Ga7BN8 (Cm), N on B's site by HSE => transition level above valence band (+2/+1) 0.84 eV, transition level below conduction band (+2/+1) 2.59 eV, transition level above valence band (+1/0) 1.19 eV, transition level below conduction band (+1/0) 2.23 eV, transition level above valence band (0/-1) 2.07 eV, transition level below conduction band (0/-1) 1.35 eV
La₃ZnGaSe₇ (P6₃), V_Ga by HSE => transition level above valence band (-1/-3) 1.21 eV, transition level below conduction band (-1/-3) 1.25 eV
Hg₃CdS₄ (Pmn2₁), V_Cd by r2SCAN+rVV10 with HSE06 band edges => transition level above valence band (+4/+2) 0.28 eV, transition level below conduction band (+4/+2) 0.61 eV, transition level above valence band (+2/0) 0.52 eV, transition level below conduction band (+2/0) 0.37 eV, transition level above valence band (0/-2) 0.65 eV, transition level below conduction band (0/-2) 0.24 eV
La₃GaO₆ (Cmc2₁), N_O, 4a site at (0, 0.45, 0.7) by r2SCAN with HSE06 band edges => transition level above valence band (+3/+2) 1.29 eV, transition level below conduction band (+3/+2) 4.19 eV, transition level above valence band (0/-1) 2.35 eV, transition level below conduction band (0/-1) 3.13 eV